Ba2AuN [R3m, no. 160], (11-20)-oriented surface, thickness t = 7.9 Å / HISS / calculated electronic band gap: 1.5 eV
HfNb6Mo2 [C2/m, no. 12] / r2SCAN+SOC / calculated electronic band gap: 0.0 eV
In4P2AsSb [P3m1, no. 156], (11-20)-oriented surface, thickness t = 10.7 Å / HISS / calculated electronic band gap: 1.6 eV
NaSbS2, film with its surfaces parallel to the (001) planes, ca. 11 Å thick, outermost sodium exchanged for thallium / DFT (PBEsol) / calculated electronic band gap: 0.3 eV